Computed values

| formula | space group | case | method | remark | ionization potential [eV] | experiment |
|---|---|---|---|---|---|---|
| scheelite-type potassium tetraoxotechnetate(VII) | I4_1/a | (001) surface, 12.6 Å thin film | PBEsol | - | 7.64 | - |
| cubic barium magnesium hydride Ba2MgH6 | Fm-3m | (111) surface, 4.6 Å thin film | TASK | - | 4.07 | - |
| InGaSe3 | Cmc21 | sheet, 1 layer | N12 | - | 5.84 | - |
| AgPbI3 | Cmc21 | sheet, 2 layers | r²SCAN+D3(BJ) | - | 6.37 | - |
| tetragonal AlNbO4 (aluminum orthoniobate) | I4_1md | (110) surface, 9.1 Å thin film | LDA | - | 8.04 | - |
| NiAu2Sb6 | P-31m | (11-20) surface, 6.8 Å film | HSE06 | - | 5.05 | - |
| trigonal lead bismuth sulfide Pb2Bi2S5 | P-3m1 | nanosheet, 1 layer thick | LAK | - | 6.40 | - |
| rhombohedral TlAsTe2 | R3m | (11-20) surface, 4.2 Å thin film | optB88-vdW | - | 4.88 | - |
| ScInTe3 | Cmc21 | sheet, 1 layer | r²SCAN+rVV10 | - | 5.45 | - |
| ScSbSe2Te | - | nanosheet | LDA | doubtful | 5.09 | - |
| orthorhombic gold tin indium selenide AuSnInSe3 | Cmcm | (110) surface, 11.5 Å thin film | r²SCAN+D3(BJ)-ATM | - | 5.35 | - |
| monoclinic ZrSe2I2 | C2/m | nanosheet, 4-layer | rVV10 | - | 5.77 | - |
| orthorhombic magnesium cadmium zinc telluride MgCdZn3Te5 | Imm2 | (100) surface, 8.8 Å thin film | r2SCAN | - | 5.54 | - |
| MgHg2Se3 | Imm2 | (100) surface, 4.3 Å film | EV93 | - | 5.32 | - |
| cubic rhodium bismuth selenide RhBiSe | P2_13 | (001) surface, 12.6 Å thin film | optB86b-vdW | - | 4.72 | - |
| SnGeSe2 | P21/c | sheet, 2 layers | r²SCAN+rVV10 | - | 4.84 | - |
| orthorhombic calcium zinc oxide CaZnO2 | Pnma | (001) surface, 10.7 Å thin film | r2SCAN | - | 6.12 | - |
| monoclinic Ge2ZrF8 | C2/m | nanosheet, 3-layer | rVV10 | - | 7.25 | - |
| monoclinic SbSeO | C2 | nanosheet, 4-layer | rVV10 | - | 5.00 | - |
| monoclinic zirconium cobalt sulfide Zr2CoS4 | Cm | (010) surface, 5.4 Å thin film | r2SCAN | doubtful | 4.55 | - |
| FrVTe2 | C2/c | (001) surface, 11.3 Å film | PBEsol | - | 3.91 | - |
| cubic cesium potassium nickel fluoride Cs2KNiF6 | Fm-3m | (110) surface, 6.3 Å thin film | r2SCAN | - | 5.46 | - |
| rhombohedral rubidium thallium iodide RbTlI2 | R3m | (11-20) surface, 12.3 Å thin film | HISS | - | 5.88 | - |
| Fr2ThI6 | P-3m1 | (10-10) surface, 14.5 Å film | PBEsol | - | 5.55 | - |
| tetragonal AlSb (aluminium antimonide) | P4_2/mnm | (100) surface, 11.2 Å thin film | BLYP | - | 4.72 | AlSb (phase not stated): ionisation energy = 5.22 eV (photothreshold) |
| cubic cesium potassium iridium hydride Cs2KIrH6 | Fm-3m | (110) surface, 9.3 Å thin film | LDA | - | 3.68 | - |
| tetragonal tantalum cobalt aluminum antimonide Ta2Co2AlSb | I-42d | (110) surface, 10.2 Å thin film | HSEsol+SOC | - | 4.45 | - |
| rhombohedral CdIn4Sb4S | R3m | (11-20) surface, 9.1 Å thin film | SG4 | - | 4.64 | - |
| orthorhombic BaHOBr | Pnma | (010) surface, 8.6 Å thin film | PBEsol+D3 | - | 6.18 | - |
| ZnBi2F8 | C2/m | (010) surface, 7.3 Å film | HISS | - | 9.11 | - |
| Ge | P42/mnm | (100) surface, 11.2 Å film, hydrogen-capped | HSE06 | - | 5.39 | - |
| rhombohedral Mg2Zn3STe4 | R3m | (11-20) surface, 4.3 Å thin film | LDA | - | 5.68 | - |